DFT results

Q: What does r2SCAN give for an Ag3 Hf1 Na1 Te4(1 0 0) slab (P-43m, cubic)?
A: The surface energy is 0.28 J/m2.

Q: What does r2SCAN give for a Fe1 Nb8(0 1 1) slab (Fmmm, orthorhombic) (NSP calculation)?
A: The surface energy is 2.51 J/m2.